Calculated properties

r²SCAN gives Sc3Si5 in Fdd2, #43 an average net Bader charge per Sc atom of 1.49 e and an average net Bader charge per Si atom of -0.89 e.

r²SCAN+U+rVV10 gives Ni(NH3)2Cl2 in C2/m a me* along c of 2.1 m_0 and a me*[010] of 9.5 m_0.

r²SCAN gives Ca2NiRhSn4 in Amm2 a bulk resistivity times mean free path along the axis where the product is largest of 22.7 ×10⁻¹⁶ Ω m².

r²SCAN predicts that HfZrCu2 in P4/mmm, #123 has a magnitude of the spin contribution to the hafnium magnetic moment in the presence of SOC of 0.22 μB, a magnitude of the spin contribution to the zirconium magnetic moment in the presence of SOC of 0.53 μB and a total spin moment M_spin with spin–orbit coupling (SOC) of 1.49 μB per formula unit.

r²SCAN+rVV10 predicts that Gd4Te3Se4 in C2/m, #12 has an average net Bader charge per Gd atom of 1.82 e, an average net Bader charge per Te atom of -0.80 e and an average net Bader charge per Se atom of -1.22 e.

r²SCAN gives Dy5Tl3 in P63/mcm an abs. cross section per particle volume (small sphere in water, 400–700 nm) of 21 μm²/μm³ and an abs. cross section per particle volume (small sphere in water, 700–1350 nm) of 5.6 μm²/μm³.

r²SCAN predicts that BaCa2Au3 in Cmmm, #65 has a first-neighbor distance r(Ca–Au) of 3.03 angstrom and a first-neighbor distance r(Ba–Au) of 3.25 angstrom.

r²SCAN gives the 193Ir Mössbauer spectrum of La2MgIr4Si3 in P-4m2 a site-averaged isomer shift δIS (rel. to Ir metal) of 0.74 mm/s.